We ran PBEsol on MnAl2Ga in P63/mmc (spins up-up-down-down) and found that its cell volume per atom is 14.5 Å^3/atom.